Calculated properties

According to r²SCAN, HoOs2 (P63/mmc) has a wavelength (dip in reflectance) of 480 nm and a reflectance (dip in reflectance) of 56 %.
According to r2SCAN+SOC, Sr2ZnBiSb (Cmc21) has a valence spin splitting of 89 meV, a valence spin splitting coefficient α of 1.5 eV Å, a conduction spin splitting of 14 meV and a conduction spin splitting coefficient α of 0.73 eV Å.